Computed values

hybrid DFT (HSE06) predicts that a Ga atom (bonded to 1 H at 1.78 Å and 4 N at 1.97 to 2.02 Å; bonded to the added H; 4.2 Å into the GaN from the interface at the N face (000-1) of GaN) at interstitial H (charge -1; 4.9 Å into the GaN from the interface at the N face (000-1) of GaN) in a stack of Al2SiO5 on (0001) GaN (remark: one small model of the interface) has an intrinsic-atomic-orbital (IAO) charge of Ga (ground state) of 0.82 e.